First-principles data

Formula	Symmetry	System	Functional	Calculated electronic band gap [eV]
tetragonal CuBa2O4	I4/mmm	on the lattice of Ba2AgO4	vdW-DF3-opt2	0.00
Au6CdAg	Cmmm	-	vdW-DF-cx	0.00